First-principles data

- BaCu3 (R-3m): r2SCAN calculated electronic band gap 0.0 eV